Crystal & Symmetry & Case & Functional & Calculated band gap [eV] \\
\hline
In₂CaB₂O₇ & R32 & under 2 GPa pressure & DFT (PBEsol) & 2.6 \\